Calculated properties

- decomposition of chemisorbed or physisorbed SiHI3 to surface-bound SiI3 and H on Ni/Si-terminated NiSi(111): harmonic transition-state theory on r2SCAN+rVV10//rev-vdW-DF2 (remark: the same calculation in rev-vdW-DF2 missed its lab check on barriers; further bonds break past the saddle) base-10 logarithm of the forward reaction rate constant in s⁻¹ at 200 °C 11.7, base-10 logarithm of the forward reaction rate constant in s⁻¹ at 300 °C 11.8, base-10 logarithm of the forward reaction rate constant in s⁻¹ at 400 °C 12.0, log10 of the reverse rate coefficient in s⁻¹ per surface site at 300 °C, for unit coverages of the reacting species -2.7, log10 of the reaction probability per incident gas molecule at 300 °C 0.0
- the reaction AlClI3* → AlClI2* + I* on Al/Rh-terminated RhAl(110): RPBE//rev-vdW-DF2 (remark: the saddle is mainly another motion than the bond's breaking; further bonds break past the saddle) activation energy from the adsorbed reactant 0.11 eV
- clean (-111) facet of m-ZrO2, etch step *ZrCl + *O + HCl(g) → *ZrCl-Cl + *O-H (HCl splitting its H-Cl bond; once the site has reacted with 1 HCl), 1.33 nm² cell: r2SCAN+rVV10 (remark: not checked against measurements; a barrierless path may exist; a higher saddle may lie on the way; no saddle was found) energy barrier from the start of the reaction path 0.29 eV
- electron-impact ion-pair formation from gas-phase ScCl2 giving ScCl⁺ and Cl⁻: B2GP-PLYP-D3(BJ)//ωB97X-D3(BJ) (remark: not checked against measurements) thermodynamic threshold (T = 0 K) 7.96 eV
- an isolated pair of neutral I and Ir atoms, lowest electronic state found, positive if the Ir end is positive: scalar-relativistic r2SCAN electric dipole moment at an internuclear distance of 0.9 Å -4.11 D, electric dipole moment at an internuclear distance of 1 Å -2.74 D, electric dipole moment at an internuclear distance of 1.1 Å -1.27 D, electric dipole moment at an internuclear distance of 1.2 Å -1.51 D, electric dipole moment at an internuclear distance of 1.3 Å -0.74 D, electric dipole moment at an internuclear distance of 1.4 Å -0.25 D
- bare RuAl(110) surface, surface Ru atom (bonded to 6 Al and 4 Ru, and to F of the adsorbate; 0.1 Å above the adsorbate-free surface's top heavy atom) beside intact adsorbed CF3, coverage 1.00 per nm²: PBEsol ΔSCF on r2SCAN+rVV10 geometries (remark: its lab check passed, but had no case like this; its calibration, in a metal, may not carry over; at best metastable, as a reacted form is lower) Ru 3d5/2 binding energy (referenced to the Fermi level, calibrated to one measured line) 278.63 eV
- Os (P63/mmc, No. 194), 1/3[-12-10](10-10) slip: LDA on r2SCAN geometries (remark: not checked against measurements; the true top may lie between two points) unstable stacking-fault energy, also relaxed sideways 1558 mJ/m²
- thermal ALD of Al3Sc on Al/Sc-terminated Al3Sc(111) from ScCl3, then Al(CH3CH(CH2)CH3)3, doses: 10 Pa for 2 s then 100 Pa for 10 s, with 5 s purges: a mean-field microkinetic model on rev-vdW-DF2 (worse than guessing on published processes) (remark: this model missed its lab check; the cycles deposit an excess of the co-reactant's metal, with solid C favoured; the co-reactant alone keeps depositing its own metal; growth may be false, as a reactant would probably just condense) net growth per cycle (GPC) of Al at 300 °C 28000 atoms/nm², net growth per cycle (GPC) of Sc at 300 °C 0.040 atoms/nm²
- the reaction HCl* → Cl* + H* on Mo(110) precovered with 5.3 C per nm², 1.12 nm² cell: rev-vdW-DF2 (remark: this method missed its lab check on clean surfaces' barriers; an adsorbed state may be short-lived; the layer has a lower arrangement that the search missed; the saddle is mainly another motion than the bond's breaking) activation energy from the adsorbed reactant 0.05 eV
- Si(100) (2×1) reconstructed surface with every dimer atom capped by one H, reaction Si-H* + EtOH → Si-OEt* + H2 (EtOH = ethanol), 1.18 nm² cell: HSE06-D3(BJ)//r2SCAN+rVV10 (remark: not checked against measurements) energy change of reaction from isolated reactants to adsorbed products -0.79 eV, reaction energy to the fully separated products, referenced to the separated reactants -0.71 eV, energy of desorption of the volatile product 0.08 eV
- elementary step Ru(PF3)* → Ru* + PF3* over the (0001) facet of ruthenium with phosphorus preadsorbed at 5.9 atoms nm⁻², 1.02 nm² cell: r2SCAN+rVV10//rev-vdW-DF2 (remark: the same calculation in rev-vdW-DF2 missed its lab check on clean surfaces' barriers; the surface itself rearranges; the barrier may be too low, as DFT didn't follow the whole path) activation energy from the adsorbed reactant 1.68 eV
- zinc-blende Si0.5Ge0.5, W(Si) center, an ordered alloy, net spin 2 μB at charge 0 and 1 μB at charge -1: HSE06 (remark: the same atoms are lower as another defect; the spin is unsure; such values missed their lab check) PL band width W(0 K) for hole capture by the -1 state 0.08 eV